Calculations on a nearest-neighbor W_{Hf}–Vac_{O} pair in monoclinic hafnium oxide in P2_1/c (charge state -1, total spin 3/2, O site with CN = 3 (avg. O–Hf 2.08 Å), point group ≈ C1) with DD-PBE0 on HSE06 geometries yield a total spin population on the Hf atoms of 0.23 electrons, a total spin population on the O atoms of 0.60 electrons and a total spin population on the W atoms of 2.17 electrons. Calculations on a nearest-neighbor Sc_{Hf}–Vac_{O} pair in ordered Hf0.5Zr0.5O2 in Pc (polar orthorhombic, layer-by-layer Hf/Zr ordering on (001), defect charge +2, total spin 1/2, O site (nearest neighbors: 2 Hf + 1 Zr, avg. 2.11 Å), defect point group ≈ C1) with DD-PBE0 on HSE06 geometries yield a total spin population on the Hf atoms of 0.00 electrons, a total spin population on the O atoms of 1.04 electrons, a total spin population on the Sc atoms of -0.01 electrons and a total spin population on the Zr atoms of -0.03 electrons. Calculations on a nearest-neighbor Si_{Hf}–Si_{Hf} pair in hafnon (hafnium silicate) (q = +3, S = 3/2, approximately C1 symmetry) with HSE06 yield a total spin population on the Hf atoms of -0.03 electrons, a total spin population on the O atoms of 3.05 electrons and a total spin population on the Si atoms of -0.03 electrons.